First-principles data

At the r2SCAN+rVV10 level, the reaction B-O-H* + InMe3 → B-O-InMe2* + CH4 (next cycle's ligand exchange; following O-H* + BCl3 → O-BCl2* + HCl and then O-BCl2* + H2O → O-BCl(OH)* + HCl and then O-BCl(OH)* + H2O → O-B(OH)2* + HCl; the grafted B is bonded to one O of the surface) on α-cristobalite SiO2(101) surface with 4.9 single silanol groups/nm² (1.63 nm² cell) (remark: other bonds change too) shows a ΔE_ZPE of reaction, separated products minus separated reactants of 0.04 eV.

According to r2SCAN ΔSCF on HSE06 geometries, an O atom (bonded to 1 Al at 1.78 Å and 2 Ga at 1.87 to 2.08 Å; 2.1 Å from the defect's centre; 0.4 Å into the amorphous Al2O3 from the interface) at a Ga dangling bond (backed by two As and one O) (charge -1; 0.1 Å into the GaAs from the interface) in a stack of Al2O3 on Ga-terminated GaAs(001) (remark: atoms' shifts narrowly missed their lab check; one small model of the interface) has an O 1s core-level shift relative to the same atom in the defect-free structure of -1.04 eV.

According to r2SCAN+rVV10, a w-Al0.86Sc0.14N(0001) parallel-plate capacitor (MoSi2(110) plates, shorted, V = 0) (8 cation planes thick, ordered alloy with zigzag chains of the rarer cation, tetragonal MoSi2 strained to fit the film, abrupt single-domain model, at the interface that the polarization points toward) (remark: not checked against measurements; the electrode is strained by up to 7.5%; an electrode reconstructed) has an interfacial Sc–Si contact density (Sc in the film, Si in the electrode) of 3.3 per nm², a shortest Sc(film)–Si(electrode) distance of 2.72 Å, a mean interfacial bond length between film Sc and electrode Si of 2.79 Å, an interfacial Sc–Mo contact density (Sc in the film, Mo in the electrode) of 3.3 per nm², a shortest Sc(film)–Mo(electrode) distance of 3.30 Å and a mean interfacial bond length between film Sc and electrode Mo of 3.49 Å.

According to G0W0@ωB97X-D3(BJ)//ωB97X-D3(BJ), gaseous HfCl3(NEtMe) (name: trichloro(ethylmethylamido)hafnium) (remark: not checked against measurements) has a binding energy of occupied level 7 counted down from the HOMO, degenerate levels counted once of 12.9 eV, a binding energy of occupied level 8 counted down from the HOMO, degenerate levels counted once of 13.2 eV, a binding energy of occupied level 9 counted down from the HOMO, degenerate levels counted once of 13.6 eV, a binding energy of occupied level 10 counted down from the HOMO, degenerate levels counted once of 13.7 eV, a binding energy of occupied level 11 counted down from the HOMO, degenerate levels counted once of 14.5 eV and a binding energy of occupied level 12 counted down from the HOMO, degenerate levels counted once of 14.8 eV.

At the r2SCAN+rVV10 level, an individual Nb adatom at the Al(111) B-step with triangular microfacets (remark: this method missed its lab check on metal adatoms; one such structure, met by chance) shows a free-atom-referenced adsorption energy once the atom has entered or restructured the surface of -6.437 eV.

At the LAK on r2SCAN geometries level, a Ga atom (bonded to 4 O; 3.31 Å from the defect) at interstitial H (charge -1; as H on metal; nearest metals Zn at 1.7 Å, Zn at 1.7 Å, Zn at 2.8 Å, Zn at 3.1 Å and Ga at 3.2 Å) in amorphous Ga-Zn oxide (Ga:Zn = 1:1) (remark: such values missed their lab check; a learned potential made the glass; usually not the lowest form at this charge) shows a C_Q (e²qQ/h) of ⁷¹Ga of -4.4 MHz.

According to DFT (PBEsol), Hf0.75Zr0.25O2:Ca (Pca2₁, 6.25% cation-site substitution, 3.12% of O sites vacant for charge balance) (stress-free, one quasi-random Hf23Zr7Ca2O62 cell, single domain, axis 1 the long one and 3 along the polarization as counted from fluorite) (remark: not checked against measurements) has a C44 of 81 GPa, a C55 of 75 GPa and a C66 of 106 GPa.

At the r2SCAN on HSE06 geometries level, the (Si_Ge–As_Ge) defect complex in rutile GeO2 in P4_2/mnm (charge 0, spin 1/2, about C2v symmetry, nucleus: Ge with 6 O at 1.86 to 1.91 Å, 3.48 Å from the atom with the most spin, mean of 2 alike) (remark: this charge is never the stable one; the isotropic part lacks core polarization) shows an isotropic ⁷³Ge hyperfine constant of -23.0 MHz and a ⁷³Ge dipolar hyperfine constant T (A∥ = a_iso + 2T) of -0.25 MHz.